Simulation summary

[MACE-MPA-0 (machine-learned potential)] TiZn2Al5 (C2/m), biaxial ε∥ = +2%, (010) plane (remark: doubtful): elastic strain energy = 4.675 meV per atom, average in-plane stress (σxx + σyy)/2 (tensile > 0) = 2.332 GPa